First-principles data

When MgGeSe3 [Pnma] is calculated with LAK, the median energy of optical transitions is 2.006 eV.
We ran HSE06+BSE on Cs4BiAsO5 [Cm] (on the lattice of Cs4BiSbO5) and found that its median energy of optical transitions is 7.212 eV.
When CaNbVO6 [P1] is calculated with r2SCAN meta-GGA, the median energy of optical transitions is 6.654 eV.
We ran rev-vdW-DF2 on Mg2Ge3ZnO6 [Pm] (on the lattice of Mg2Sn3ZnO6) and found that its median energy of optical transitions is 5.242 eV.
We ran HSE06+BSE on CsK2TlCl4 [P2/m] (+1.5% biaxial strain in the (010) plane) and found that its median energy of optical transitions is 7.180 eV.
We ran r2SCAN meta-GGA on ScAg2InS4 [P2/m] and found that its median energy of optical transitions is 5.180 eV.
When Tl2SnH5F [I4mm] is calculated with HSE06+BSE, the median energy of optical transitions is 5.102 eV.
When beta-PbO [Pbcm] (uniaxial strain ∥ [010]: +2%) is calculated with AK13, the median energy of optical transitions is 6.102 eV.
We ran DFT (PBEsol) on TlHgF3 [Pm-3m] and found that its median energy of optical transitions is 6.739 eV, its ν (Hill average) is 0.416, its isotropic aggregate VP is 3.060 km s⁻¹, its vt (polycrystal) is 1.160 km s⁻¹ and its elastic-constant Debye temperature TD is 148.2 K.
We ran MGGAC on LiO2I [C2/c] and found that its median energy of optical transitions is 4.872 eV.
When KAgPtF6 [P312] (+2% biaxial strain in the (0001) plane, other dimensions held) is calculated with DFT (PBEsol), the median energy of optical transitions is 6.854 eV, the strain energy is 2.437 meV per atom and the mean biaxial stress (tension positive) is 1.651 GPa.
When BeAg2GeS4 [I-4] is calculated with r2SCAN meta-GGA, the median energy of optical transitions is 5.999 eV.